DFT results

AM05 predicts that Al2PAs (Pmn21) has a calculated band gap of 1.35 eV.

When BAs (zincblende, F-43m) is measured, the band gap is 1.82 eV. DFT-HSE06 predicts that BAs (P-6m2) has a calculated band gap of 0.85 eV.

DFT-PBE predicts that KBa4P3O (I4/mcm) has a calculated band gap of 1.28 eV.

DFT-PBE predicts that WCrAl8 (C2/m) has a calculated band gap of 0.00 eV.